Simulation summary

[r2SCAN+rVV10] Rb3K4AgCl8 (C2/m): CBM effective mass = 0.51 m0
[HSE06 + spin-orbit coupling] scandium tantalum nitride (ScTaN2) (P6_3/mmc, No. 194): CBM effective mass = 0.35 m0
[r2SCAN+rVV10] PuNBr (P4/nmm, No. 129): CBM effective mass = 3.50 m0
[DFT-r2SCAN] RaGdCuS3 (Cmcm): CBM effective mass = 0.60 m0
[DFT-r2SCAN] NaLaSiO4 (Pnma): CBM effective mass = 0.80 m0
[r2SCAN+rVV10] C9H9NO2S (P-1, No. 2): CBM effective mass = 5.10 m0
[DFT-r2SCAN] trihafnium tetranitride (Hf3N4) (Fd-3m, No. 227): CBM effective mass = 0.33 m0
[DFT-r2SCAN] magnesium chromium titanium sulfide (Mg2Cr3TiS8) (R-3m, No. 166): CBM effective mass = 1.60 m0
[r2SCAN+rVV10] C16H12F3NO2 (P-1, No. 2): CBM effective mass = 17.00 m0
[DFT-r2SCAN] Zr4O5N2 (P1, No. 1): CBM effective mass = 0.98 m0
[DFT-r2SCAN] cesium beryllium gallium fluoride (CsBe2GaF8) (R-3m, No. 166): CBM effective mass = 0.70 m0
[r2SCAN+rVV10] ScHBr2 (R3m, No. 160): CBM effective mass = 1.70 m0
[r2SCAN+rVV10] C16H17NO5 (P-1, No. 2): CBM effective mass = 5.40 m0
[DFT-r2SCAN] AgIrF6 (R-3): CBM effective mass = 10.00 m0
[DFT-r2SCAN] BaPd(IO3)4 (P1, No. 1): CBM effective mass = 5.50 m0
[r2SCAN+U] Mo2(PO4)3 (P1, No. 1): CBM effective mass = 5.10 m0
[r2SCAN+rVV10] silver bromide (AgBr3) (R-3m, No. 166): CBM effective mass = 0.29 m0
[DFT-r2SCAN] NaLi2Np3Se6 (C2/m): CBM effective mass = 0.46 m0
[r2SCAN+rVV10] silver mercury chloride (Ag2HgCl4) (I-4, No. 82): CBM effective mass = 0.33 m0
[r2SCAN+rVV10] lithium mercury iodide (LiHgI) (Cmcm, No. 63): CBM effective mass = 0.64 m0
[r2SCAN+U] iron chromium oxide (Fe2Cr3O12) (P-1, No. 2): CBM effective mass = 18.00 m0
[r2SCAN+rVV10] Cs5TcO4Cl2 (Amm2, No. 38): CBM effective mass = 3.30 m0
[r2SCAN+rVV10] KCaCl3 (Pm-3m): CBM effective mass = 0.47 m0
[DFT-r2SCAN] Ca3Si2P4 (P21/c): CBM effective mass = 0.56 m0
[r2SCAN+U] Rb3Pb2MnF9 (P-3m1): CBM effective mass = 0.98 m0
[r2SCAN+rVV10] SrNi(CN)4·5H2O (C2/m, No. 12): CBM effective mass = 1.00 m0
[DFT-r2SCAN] Cs2NaC6N9 (P6_3/m, No. 176): CBM effective mass = 0.82 m0
[DFT-r2SCAN] Na5Nd4Ge4O16F (I-4): CBM effective mass = 0.48 m0
[DFT-r2SCAN] KLi3B4O8 (R-3, No. 148): CBM effective mass = 0.77 m0
[DFT-r2SCAN] calcium neodymium bismuth oxide (Ca2NdBiO6) (R3, No. 146): CBM effective mass = 0.81 m0
[DFT-r2SCAN] Tutton salt Cs2Mg(SeO4)2·6H2O: CBM effective mass = 0.63 m0
[r2SCAN+rVV10] C18H16F4N2 (P-1, No. 2): CBM effective mass = 6.20 m0